Computed values

r²SCAN predicts that rhombohedral Li$_{12}$Ge$_2$S$_5$(10-17) surface [R-3m] has a surface energy σ of 0.44 J/m^2.
r²SCAN gives hexagonal Ge$_2$Nb$_7$N$_6$(0001) surface [P-6m2] a surface energy σ of 0.66 J/m^2.
r²SCAN gives the (001) surface of MgIr3Ge2 [Pnma] a surface energy σ of 1.38 J/m^2.
r²SCAN gives monoclinic La$_3$Tm$_2$Ru$_2$(11-1) surface [C2/c] a surface energy σ of 0.93 J/m^2.